DFT results

SrRuZnP (space group P4/nmm), (101) surface, 11.1 Å film | vdW-DF-C09 (remark: doubtful: it includes the strain energy of another functional's geometry) | surface formation energy: 1.02 J/m2
FeB (space group #63), (100) surface plane, film thickness 8.5 Å | hybrid DFT (HSE06) | calculated electronic band gap: 0.00 eV; vs expt.: bulk FeB (Pnma): band gap 0 eV (a metal, no gap)
Ca3TaN3 (space group #63), (001) surface plane, film thickness 7.6 Å | DFT (r2SCAN) | surface formation energy: 0.88 J/m2
GeSi8C (space group #8), Al substituting for Ge, substituted fraction x = 1/4 | hybrid DFT (HSE06) | calculated gap between the highest occupied and lowest unoccupied levels: 0.000 eV
Sc2ZrCo3 (space group P4/mmm), (101) surface, 11.8 Å film | PBEsol+DMFT | calculated electronic band gap: 0.00 eV
Au6Ag5Sn, slab model of the (010) surface, t_film ≈ 9 Å, surface ∥ parent {11-20}_hex, Pd replacing the outermost Ag | HSE12 | calculated electronic band gap: 0.00 eV
Fe3CoPt2Ni2 (space group #47), Cu substituting for Fe (next to 4 Fe, 4 Ni and 4 Pt), substituted fraction x = 1/12 | DFT-PBEsol | substitutional energy: 0.15 eV
Co2Pt3Ni (space group #123) | DFT (r2SCAN) | electronic density of states near the Fermi level (within about 0.4 eV): 0.915 states/eV per atom | spin polarization near the Fermi level: -61.33 % | highest spin moment of any atom: 2.121 Bohr magnetons
trirutile-type NiTa2O6, Ca substituting for Ta, substituted fraction x = 1/8 | DFT (r2SCAN) | lattice parameter along the a axis: 4.712 Å | lattice constant c: 9.120 Å | avg. dopant–NN distance (6 neighbors): 2.234 Å | ΔV/V (per-atom volumes): -0.296 %
Cd2HgTe3 (space group #31), (010) surface plane, film thickness 13.8 Å | DFT (r2SCAN) | valence band maximum below the vacuum level: 5.44 eV
SrMgZn2F8 (space group Cmmm), (010) surface, 3.5 Å film | vdW-DF3-opt1 | valence band maximum below the vacuum level: 6.96 eV
Zn4SnGeO8 (space group I-4m2) | DFT-PBEsol | lattice parameter along the a axis: 6.016 Å | lattice constant c: 8.504 Å
YbRhIn5 (space group #123), neutral vacancy on the Rh sublattice, calculated in a cell of 28 atoms | DFT-PBEsol (remark: doubtful: the average over energy may be far from the value at the Fermi level itself, and can even change the other way) | electronic density of states near the Fermi level (within about 0.4 eV): 1.321 states/eV per atom
InAl5N5P (space group #8) | DFT (r2SCAN) | lattice parameter along the a axis: 12.10 Å | cell parameter along the b axis: 3.271 Å | lattice constant c: 7.894 Å
VWGeSi3 (space group Amm2), Mo substituting for W, 1 in 6 | hybrid DFT (HSE06) | electronic density of states near the Fermi level (within about 0.4 eV): 0.272 states/eV per atom
Zn3Se2Te (space group #119) | DFT (r2SCAN) | enthalpy of formation: -0.73 eV atom⁻¹
BaVNiP2 (space group #119) | SOGGA | net magnetic moment μ: 0.19 μB per atom
Ba3LaS4 (space group #13), (110) surface plane, film thickness 11.1 Å | r2SCAN+SOC | workfunction: 1.40 eV
MgIn2Ga (space group #119) | SevenNet-l3i5 (machine-learned potential) | volume per atom: 23.5 Å³/atom
CdZn2S3 (space group #160), Hg substituting for Zn (site 1 of 2), substituted fraction x = 1/8 | DFT (r2SCAN) | lattice parameter along the a axis: 3.942 Å | lattice constant c: 29.33 Å | avg. dopant–NN distance (4 neighbors): 2.536 Å | ΔV/V (per-atom volumes): 2.413 %
In6Ga2TeSe7, neutral Ga-on-Se antisite (site 4 of 7) in a sheet, 32-atom cell | AM05 (remark: doubtful) | workfunction: 4.71 eV
TiPt4S4Se6 (space group #156) | rev-vdW-DF2 | electronic density of states near the Fermi level (within about 0.4 eV): 0.304 states/eV per atom
Ta4BiS7 (space group C2/m), close pair | r2SCAN+D3(BJ) | electronic density of states near the Fermi level (within about 0.4 eV): 0.476 states/eV per atom
TiSi2C3 (space group #8), Ga substituting for Si (site 1 of 4), substituted fraction x = 1/16 | DFT (LDA) | net spin magnetization integrated over the cell: 1 Bohr magnetons | highest spin moment of any atom: 0.251 Bohr magnetons